First-principles data

With rVV10, we obtain for tetragonal CFN [I4mm] an effective mass of electrons of 0.79 m_0.